First-principles data

Crystal; Symmetry; System; Method; Result; expt.
nickelous chloride (NiCl2); -; nanosheet; rVV10; max. atomic spin moment m_s 1.459 Bohr magnetons; -
FeScLa2O6; R-3; -; DFT (PBEsol); max. atomic spin moment m_s 0.919 Bohr magnetons; -
rhombohedral bismuth iron oxide; R3c; -; SCAN; max. atomic spin moment m_s 3.953 Bohr magnetons; ordered moment 3.8 μB (for Fe, approximate)
Fe3Cr2O8; Cmce; -; DFT (r2SCAN); max. atomic spin moment m_s 3.990 Bohr magnetons; -
gadolinium scandium oxide (GdScO3); P3m1; -; WC; max. atomic spin moment m_s 6.872 Bohr magnetons; -
TiHf2NbO8; Pmmm; +2.4% biaxial strain in the (100) plane; DFT (PBEsol); "max. atomic spin moment m_s 0.239 Bohr magnetons; mean in-plane normal stress in the tension-positive convention 8.495 GPa"; -
Pb4MnAs3O13; R3m; -; PBE+U; max. atomic spin moment m_s 4.070 Bohr magnetons; -
CoTeO2F2; C2/c; -; PBE+U; max. atomic spin moment m_s 2.770 Bohr magnetons; -